Computed values

transition-state theory on ωB97M-V//r²SCAN+rVV10 predicts that the reaction O-H* + HfCl4 → O-HfCl3* + HCl at a full inhibitor layer of butyltrihydroxysilane (bound by Si(nBu)(OH)3 + OH* → SiC4H11O3* + H2O; 4.2 per nm²) on amorphous HfO$_{2}$ film surface with an areal OH density of 6.7/nm² (at a gas pressure of 10 Pa, in a 1.19 nm² simulation cell) (remark: not checked against measurements; an unconfirmed saddle; one patch of a glass that a learned potential made; other bonds change too; the reference layer relaxed to a lower form; with estimated vibrations) has a log10 of the site-normalised net rate (s⁻¹) at 150 °C, parallel reactions not considered of -3.6, a log10 of the site-normalised net rate (s⁻¹) at 250 °C, parallel reactions not considered of -3.1 and a log10 of the site-normalised net rate (s⁻¹) at 350 °C, parallel reactions not considered of -2.8.